| compound | symmetry | system | theory | result |
|---|---|---|---|---|
| Ti5CN4 | C2/m | -3% biaxial strain in the (001) plane, other dimensions held | PBEsol | density of electronic states g(E) within roughly 0.2 eV on either side of the Fermi level 0.331 states/eV per atom; energy relative to the unstrained structure 42.83 meV atom⁻¹; mean in-plane stress (negative in compression) -25.93 GPa |
| WReSe$_4$ | P$\bar{6}$m2, #187 | - | rev-vdW-DF2 | density of electronic states g(E) within roughly 0.2 eV on either side of the Fermi level 0.583 states/eV per atom; degree of spin polarisation around E$_F$ 12.46 %; largest local magnetic moment (spin contribution) 0.348 μ_B |
| Ag2Cu2Al3 | I4mm | +1% biaxial strain in the (001) plane, other dimensions held | PBEsol | density of electronic states g(E) within roughly 0.2 eV on either side of the Fermi level 0.235 states/eV per atom; energy relative to the unstrained structure 1.936 meV atom⁻¹; mean in-plane stress (negative in compression) 2.227 GPa |
| GaBNAs | P3m1, #156 | under 0.5 GPa pressure | LDA | density of electronic states g(E) within roughly 0.2 eV on either side of the Fermi level 0.201 states/eV per atom |